Hf₃Cr₂FeAu₃Si₆ (#22) by PET-OMat-S (machine-learned potential) → atomic volume 15.7 Å³/atom
HfZrTiTe₆ (#156), neutral Te vacancy (V_Te) (site 1 of 6), 36-atom cell by r2SCAN+D3(BJ) → average outward displacement of the defect's nearest neighbors 0.027 angstrom, maximum change in position of a host atom 0.035 angstrom